Calculated properties

| Crystal | Space group | Case | Theory | Remark | Energy of substitution [eV] |
|---|---|---|---|---|---|
| Fe3O4 | Amm2 | Al substituting for Fe (site 1 of 2), 1 in 18 | r2SCAN+rVV10 | doubtful: it includes the strain energy of another functional's geometry | -3.05 |
| Ca2RuIr3Si4 | P-4m2, no. 115 | Pd replacing Ru, 1 out of 4 | PET-OMat-S (machine-learned potential) | - | -0.38 |
| W2AgCuAl8 | P312, no. 149 | Ta replacing W (next to 9 Al and 3 Cu), 1 out of 6 | r2SCAN-L | doubtful: it includes the strain energy of another functional's geometry | -0.22 |
| La3Ru2Sn7 | P2/m, no. 10 | Pb replacing Sn (site 3 of 4), 1 out of 14 | r2SCAN+SOC | doubtful: it includes the strain energy of another functional's geometry | 0.47 |
| Y5Ru2Ga | Fmmm, no. 69 | Ge replacing Ga, 1 out of 4 | r2SCAN meta-GGA | - | -0.54 |
| BiSbAs2 | R3m | Sn substituting for Sb, 1 in 7 | HSE06+D3(BJ) | - | -0.38 |
| Li2O | Fm-3m, no. 225 | Al replacing Li, 1 out of 32 | r2SCAN meta-GGA | - | 5.68 |
| Pd2In3 | P-3m1, no. 164 | Ag replacing Pd, 1 out of 12 | HSE06 hybrid DFT | - | 1.47 |
| Pt4SSe5Te2 | P3m1, no. 156 | I replacing Te (site 1 of 2), 1 out of 6 | optB88-vdW | doubtful: it includes the strain energy of another functional's geometry | 0.26 |
| Cu2HgSnTe4 | I-42m | Ge substituting for Hg, 1 in 4 | DFT-LDA | doubtful: it includes the strain energy of another functional's geometry | 0.86 |
| CaPd2Zn2 | P4/mbm, no. 127 | In replacing Pd, 1 out of 12 | PET-OMat-S (machine-learned potential) | - | 1.42 |
| AlN | F-43m | Ni substituting for Al, 1 in 27 | r2SCAN+rVV10 | - | 4.96 |
| CaSiN2 | I-42d, no. 122 | Sb replacing Si, 1 out of 16 | DFT (PBEsol) | - | 6.06 |
| Pd9Au2Zn | P4/mmm | Li substituting for Pd (site 1 of 4), 1 in 18 | PET-OMat-S (machine-learned potential) | - | -0.97 |
| ScAlN2 | Pmc2_1, no. 26 | Ge replacing Al, 1 out of 8 | HSE06 hybrid DFT | doubtful: it includes the strain energy of another functional's geometry | 4.16 |
| WMoAl2N4 | P3m1, no. 156 | C replacing N (next to 4 Al), 1 out of 16 | N12 | doubtful: it includes the strain energy of another functional's geometry | 4.30 |
| RbScTl2I6 | R3, no. 146 | Mg replacing Tl (site 1 of 2), 1 out of 6 | r2SCAN+rVV10 | - | -0.11 |
| L12 NbRu3 | - | Lu replacing Nb, 1 out of 8 | optB88-vdW | doubtful: it includes the strain energy of another functional's geometry | 0.63 |
| NbIr2Co | P4/mmm, no. 123 | Fe replacing Co, 1 out of 8 | r2SCAN+rVV10 | doubtful: it includes the strain energy of another functional's geometry | 0.50 |
| RbAgO2 | C2/c, no. 15 | P replacing O, 1 out of 16 | DFT (PBEsol) | - | 2.61 |
| famatinite Cu3SbS4 | - | Co replacing Sb, 1 out of 4 | PET-OMat-S (machine-learned potential) | - | 0.01 |
| Bi2Pd | Fm-3m | Sb substituting for Bi, 1 in 16 | r2SCAN meta-GGA | - | -0.02 |
| NbTi3O8 | C2/m, no. 12 | Hf replacing Ti (site 1 of 2), 1 out of 12 | DFT (PBEsol) | - | -0.87 |
| Sr2Pt5Ag5 | Pmmm, no. 47 | Au replacing Pt (next to 5 Ag and 3 Pt), 1 out of 10 | r2SCAN+rVV10 | doubtful: it includes the strain energy of another functional's geometry | 0.04 |